Simulation summary

Q: What does PBE give for Sr$_3$Ru$_2$SnO$_9$ in #65 ((001) biaxial strain, ε = +1.5%) (remark: doubtful)?
A: The energy relative to the unstrained cell is 6.011 meV/atom.

Q: What does PBEsol give for ordered Sn$_{0.5}$Ge$_{2.5}$V$_2$ in #82?
A: The density of states within about 0.2 eV of the Fermi level is 0.911 states/eV per atom.

Q: What does PBEsol give for Ca$_2$ZrSnO$_6$ in #38 (remark: doubtful)?
A: The hole mass (harmonic mean over directions) is 1.633 m_e.

Task: estimate the RPBE result for NaLiS2 in P63/mmc (+1.6% uniaxial strain along [1-100], other dimensions held) (remark: doubtful: the differences between the cells may be largely numerical noise or rounding).
Answer: hole mass (harmonic mean over directions) 0.810 m_e

Q: What does PBE give for NiAgIn$_4$ in #97 ((001) biaxial strain, ε = +1%)?
A: The volume is 21.3 Å³/atom.

Task: estimate the LDA result for PbHg$_4$S$_5$ in #44.
Answer: formation energy -0.45 eV/atom

Task: estimate the LDA result for GeSe$_2$ (germanium diselenide) in #164.
Answer: volume 21.6 Å³/atom

Task: estimate the PBE result for Sr2CrReO6 in Fm-3m (+1% biaxial strain in the (001) plane, other dimensions held) (remark: doubtful).
Answer: mean distance to the nearest neighbour 2.140 Å, shortest distance from Sr to its first shell of neighbours 2.797 Å and longest distance from Sr to its first shell of neighbours 2.810 Å

Task: estimate the PBE result for NaAgCl$_2$ in #166.
Answer: lowest optical phonon at the zone centre (negative if imaginary) 69.08 cm⁻¹, mean electronic relative permittivity 3.357, long-wavelength refractive index (mean over directions) 1.832 and birefringence (extraordinary less ordinary index) -0.060

Q: What does r²SCAN give for Co2SiO5 in Cmc21?
A: The net magnetic moment is 0.00 μB/atom.

Q: What does PBE give for Sc$_2$Ru$_3$Pd$_3$C$_2$ in #115?
A: The volume is 14.1 Å³/atom.

Task: estimate the PET-OMat-S+D3(BJ) (machine-learned potential) result for ordered Mg$_{0.5}$Cd$_{0.5}$Te in #122 ([001] axis strained uniaxially by +1%).
Answer: volume 33.9 Å³/atom